We ran B3LYP-D4/C-PCM with no outer waters on the Ba(C2H4O7P2)(H2O)6²⁻ ion in water solution (distorted capped square antiprismatic, singlet, ligand bound by 3 phosphoryl O, protonated at alcohol O; ligand, in any protonation state: 1-hydroxyethane-1,1-diphosphonate) and found that its shortest bond length from Ba to the ligand's phosphoryl O is 2.670 Å, its longest bond length from Ba to the ligand's phosphoryl O is 2.970 Å, its shortest Ba–O(water) distance is 2.850 angstrom and its longest Ba–O(H2O) bond is 2.945 angstrom.